Simulation summary

reaction HF + SiF3(CH2OH) → CH3OH + SiF4 in aqueous solution, undissociated molecules at 1 mol/L in pure water, no explicit solvent
functional: r2SCAN-D4/SMD//B3LYP-D4
remark: checked against only a few measurements; the continuum hydrates HF too weakly
ΔG at 25 °C: -130.1 kJ/mol